Computed values

Formula, Case, Theory, Remark, Adsorption free energy in the harmonic approximation at 200 °C and 10 Pa [eV], Adsorption free energy in the harmonic approximation at 300 °C and 10 Pa [eV], Adsorption free energy in the harmonic approximation at 400 °C and 10 Pa [eV]
"cyclo[C(CH2CH3)(SiCl3)CHCHCHCH]/δ-Ni2Si(100), Ni-terminated (axes b < a < c)", -, rev-vdW-DF2, this method missed its lab check on binding energies, -0.51, -0.20, 0.11
SiI3N(C(CH3)(NCH(CH3)2))(CH(CH3)2)* on Co/Si-terminated CoSi2(110), -, rev-vdW-DF2, "this method missed its lab check on binding energies; a lower, chelated state may have been missed", 0.64, 0.94, 1.25
Al(C2H5)Cl2 adsorbed on the Al/Rh-terminated RhAl(110) surface, -, r2SCAN+rVV10//rev-vdW-DF2, the same calculation in rev-vdW-DF2 missed its lab check on binding energies, -0.88, -0.62, -0.36
AlCl adsorbed on Al/Sc-terminated Al3Sc(111), -, rev-vdW-DF2, this method missed its lab check on binding energies, -0.83, -0.60, -0.37
CH3CH2CH3(ads) on NbSi2(10-12) with Si termination, -, optB88-vdW//rev-vdW-DF2, the same calculation in rev-vdW-DF2 missed its lab check on binding energies, 0.68, 0.89, 1.10
HCN adsorbed on Si-terminated MnP-type RhSi(011) (axes b < a < c), -, RPBE//rev-vdW-DF2, the same calculation in rev-vdW-DF2 missed its lab check on binding energies, 0.76, 1.01, 1.26
"SiHF3* on TiSi2(131) (C54 phase, Si/Ti termination, cell with a < b < c)", -, RPBE//rev-vdW-DF2, "the same calculation in rev-vdW-DF2 missed its lab check on binding energies; some starts fell apart, so it may be short-lived", 0.76, 1.01, 1.25
SiH2F2 on the Si-terminated IrSi(011) surface (axes b < a < c), -, r2SCAN+rVV10//rev-vdW-DF2, "the same calculation in rev-vdW-DF2 missed its lab check on binding energies; some starts fell apart, so it may be short-lived", 0.74, 0.96, 1.17
SiF2I2(ads) on NiSi2(111) with Si termination, -, r2SCAN+rVV10//rev-vdW-DF2, the same calculation in rev-vdW-DF2 missed its lab check on binding energies, 0.81, 1.07, 1.33
adsorbed MoOBr4 on the Mo–Si-terminated t-MoSi2(110) surface (t = tetragonal), -, rev-vdW-DF2, this method missed its lab check on binding energies, -4.15, -3.87, -3.59
Ir(CH2CHCH2)3 adsorbed on the Ir (111) facet, -, optB88-vdW//rev-vdW-DF2, the same calculation in rev-vdW-DF2 missed its lab check on binding energies, -0.07, 0.21, 0.49
SiO(ads) on Al3Ta(110) with Al termination, -, optB88-vdW//rev-vdW-DF2, the same calculation in rev-vdW-DF2 missed its lab check on binding energies, -0.91, -0.67, -0.42
SiH3N(C(CH3)(NCH(CH3)2))(CH(CH3)2)* on Co/Si-terminated CoSi(100), -, r2SCAN+rVV10//rev-vdW-DF2, "the same calculation in rev-vdW-DF2 missed its lab check on binding energies; some starts fell apart, so it may be short-lived; the slab's lower magnetic state isn't used", -1.27, -0.94, -0.62
Al(N(CH3)2)F2(ads) on RuAl(100) with outermost Al layer, -, r2SCAN+rVV10//rev-vdW-DF2, the same calculation in rev-vdW-DF2 missed its lab check on binding energies, -1.78, -1.48, -1.19
Al(Me-amd)Cl2 adsorbed on Al-terminated θ-CuAl2(001), "Me-amd: N,N'-dimethylacetamidinate", rev-vdW-DF2, this method missed its lab check on binding energies, -0.19, 0.17, 0.53
"Ni(CO)4* on NiSi(010) (Ni/Si termination, cell with b < a < c)", -, optB88-vdW//rev-vdW-DF2, the same calculation in rev-vdW-DF2 missed its lab check on binding energies, -0.08, 0.22, 0.51